{"compound": "Fr2CdSe2", "space_group": "Ibam", "system": "neutral Se vacancy, 30-atom cell", "method": "DFT (r2SCAN)", "mean outward shift of the defect site's first shell of neighbours [Å]": -0.358, "largest shift of a host atom [Å]": 0.410}
{"compound": "HfTi4Al2C3", "space_group": "R3m", "system": "substitutional Zr impurity at the Hf site, on 1 of 4 sublattice sites", "method": "DFT-PBEsol", "substitution energy [eV]": 0.12}
{"compound": "Hf2Cr3Al", "space_group": "R-3m", "system": "substitutional Zn impurity at the Al site, on 1 of 4 sublattice sites", "method": "PET-OMAD-S (machine-learned potential)", "substitution energy [eV]": 0.48}
{"compound": "Hg5ZnS6", "space_group": "P3m1", "system": "substitutional Cd impurity at the Hg site (site 2 of 5), on 1 of 20 sublattice sites", "method": "PBEsol0", "calculated widest gap near the Fermi level [eV]": 1.234, "calculated gap between filled and empty levels [eV]": 1.234}
{"compound": "rock-salt hafnium nitride", "system": "substitutional Li impurity at the Hf site, 6.25% Li doping", "method": "BLYP", "density of states within about 0.4 eV of the Fermi level [states/eV per atom]": 0.290}
{"compound": "Rb2AgPS4", "space_group": "P-1", "system": "(001) surface plane, 10.1 Å thick film", "method": "DFT (r2SCAN)", "surface energy [J/m²]": 0.17}
{"compound": "Ti5Cu2Ni", "space_group": "I4/mmm", "method": "MACE-MPA-0 (machine-learned potential)", "shear modulus (Hill average) [GPa]": 39.73, "Young's modulus (Hill average) [GPa]": 107.5, "highest zone-centre vibration of the computed cell [cm⁻¹]": 242.1, "Poisson's ratio (Hill average)": 0.353, "longitudinal speed of sound in a polycrystal [km/s]": 5.373, "transverse speed of sound in a polycrystal [km/s]": 2.562}
{"compound": "2H-barium nickelate", "system": "substitutional Br impurity at the O site, 5.56% Br doping", "method": "DFT (r2SCAN)", "net spin moment of the cell [μB]": 1, "largest spin moment on one atom [μB]": 0.424}
{"compound": "MoFe2Pt3", "space_group": "P4/mmm", "method": "DFT (LDA)", "calculated band gap [eV]": 0.00}
{"compound": "Ni8Cu", "space_group": "I4/mmm", "system": "(110) surface plane, 15.6 Å thick film", "method": "DFT-PBEsol", "net moment [μB per atom]": 0.55}
{"compound": "SnSi3C2Ge2", "space_group": "Fmm2", "method": "DFT-PBEsol", "volume [Å³ per atom]": 16.3}
{"compound": "In3Ga3As5Sb", "space_group": "Pmm2", "system": "substitutional Pb impurity at the In site (next to 4 As), on 1 of 6 sublattice sites", "method": "DFT (r2SCAN)", "remark": "doubtful", "substitution energy [eV]": 1.32}
{"compound": "Pd3Au3Ag", "space_group": "P63/m", "system": "neutral Au-on-Pd antisite defect, 28-atom supercell", "method": "DFT (r2SCAN)", "mean outward shift of the defect site's first shell of neighbours [Å]": 0.015, "largest shift of a host atom [Å]": 0.040}
{"compound": "Ti2InN", "space_group": "R3m", "system": "(11-20) surface, 9.1 Å film", "method": "HISS", "density of states within about 0.2 eV of the Fermi level [states/eV per atom]": 0.386}
{"compound": "W2Co", "space_group": "I4/mcm", "system": "(101) surface plane, 11.1 Å thick film", "method": "DFT (r2SCAN)", "surface energy [J/m²]": 3.62}
{"compound": "CsRb2Ag3P2", "space_group": "R-3m", "method": "DFT-PBEsol", "elastic constant C44 [GPa]": 13.38, "highest zone-centre vibration of the computed cell [cm⁻¹]": 312.7, "Poisson's ratio (Hill average)": 0.302, "longitudinal speed of sound in a polycrystal [km/s]": 2.866, "transverse speed of sound in a polycrystal [km/s]": 1.526, "elastic Debye temperature [K]": 166.6}
{"compound": "Co2Ni2CuRu2", "space_group": "Pm", "method": "SevenNet-0 (machine-learned potential)", "energy of formation [eV per atom]": 0.14}
{"compound": "K3MgZn2As3O12", "space_group": "C2", "method": "hybrid DFT (HSE06)", "density [g/cm³]": 3.102, "mean distance to the nearest neighbour [Å]": 1.871, "lattice constant a [Å]": 17.67, "lattice constant b [Å]": 7.878, "lattice constant c [Å]": 5.585, "β of the conventional cell [°]": 108.4}
{"compound": "Hf2Zr2TaS10", "space_group": "P-3m1", "system": "neutral H interstitial, 45-atom supercell", "method": "MS1", "density of states within about 0.4 eV of the Fermi level [states/eV per atom]": 0.285}
{"compound": "ordered AlP0.6Sb0.4", "space_group": "Imm2", "system": "neutral Al-on-P antisite defect (site 2 of 2), 50-site supercell, all Δμ = 0 relative to the elemental phases", "method": "hybrid DFT (HSE06)", "remark": "doubtful: it includes the strain energy of another functional's geometry", "defect formation energy [eV]": 4.19}
{"compound": "ZrMo2O8", "space_group": "P-3m1", "system": "Zn substituting for Mo, 16.7% Zn", "method": "PBEsol+SOC", "net spin moment of the cell [μB]": 3.999, "largest spin moment on one atom [μB]": 1.407, "largest orbital moment on one atom, in size [μB]": 0.021}
{"compound": "Pt2Ni2Cu2Al9", "space_group": "P-3m1", "system": "Zn substituting for Al (next to 6 Ni), 1 in 27", "method": "GAM", "substitution energy [eV]": 0.61}
{"compound": "Mg4VO5", "space_group": "I4/m", "method": "SevenNet-l3i5 (machine-learned potential)", "remark": "not the ground state", "lowest optical phonon at the zone centre (negative if imaginary) [cm⁻¹]": 211.2}
{"compound": "Pb4SnSe2Te3", "space_group": "Imm2", "method": "DFT-PBEsol", "remark": "without LO-TO splitting", "top optical phonon [cm⁻¹]": 131}